According to PBEsol on r2SCAN geometries, Cd impurity in TiSi<sub>2</sub> (Cmcm) (Δμ<sub>i</sub> ≤ 0 and vacancy E<sub>f</sub> ≥ 0 as the only bounds on the rich limits, no limits from other compounds) (remark: the same calculation in r2SCAN missed its lab check) has a Q (V_Si mechanism, equilibrium, Ti-rich, from the most stable site) of 0.77 eV and an activation energy for Si-vacancy-mediated diffusion at equilibrium under Si-rich conditions, referenced to the most stable site of 1.78 eV. According to optB86b-vdW on r2SCAN geometries, dissolved Cd in NbSi2 (P6222) (rich limits set by the pure elements or spontaneous vacancies, ignoring other compounds) (remark: the same calculation in r2SCAN missed its lab check) has a Q (V_Si mechanism, equilibrium, Nb-rich, from the most stable site) of 2.32 eV and an activation energy for Si-vacancy-mediated diffusion at equilibrium under Si-rich conditions, referenced to the most stable site of 3.12 eV.